Ba4Hf3O10 [I4/mmm], +1.5% shear strain between [100] and [001] by r²SCAN => lowest optical phonon at the zone centre (negative if imaginary) 51.96 cm⁻¹
triclinic Mg6S2Te3Se [P1] by r²SCAN (remark: without LO-TO splitting) => highest zone-center phonon frequency 327 cm-1